Computed values

formula, case, theory, remark, isotropic part of the hyperfine interaction with cadmium-111 [MHz], ¹¹¹Cd dipolar hyperfine constant A_dip (A∥ = A_iso + 2A_dip) [MHz]
Ge-I, "cadmium substitutional, at the measured lattice, charge -1, spin 1/2, about Cs symmetry, nucleus: Cd with 4 Ge at 2.51 to 2.58 Å, part of the defect, 2.58 Å from the atom with the most spin", DD-PBE0 on HSE06 geometries, "probably depends on the cell's size; sensitive to the k-mesh; rough, as it's sensitive to the k-mesh; the isotropic part lacks core polarization", 49.5, -38.6